Simulation summary

* BaGa3In4 (space group P4/mmm), Sr substitutional on Ba (Sr_Ba), 1 of 4 replaced: HSE12 density of electronic states g(E) within roughly 0.4 eV on either side of the Fermi level 0.271 states/eV per atom
* Al3Ga4N7 (space group Cm), Mn substitutional on Al (Mn_Al) (site 2 of 3), Mn doping level: 11.1%: DFT-PBEsol net spin magnetic moment per cell 4 Bohr magnetons, highest spin moment of any atom 3.096 Bohr magnetons